Zn3Pb3SSe5 [P3m1] by PBEsol (remark: doubtful: the gap is so narrow that the bands may be inverted) => electron effective mass 0.94 electron masses
ordered MgHf0.5Ti0.5O3 [I4mm] by RPBE => electron effective mass 0.49 electron masses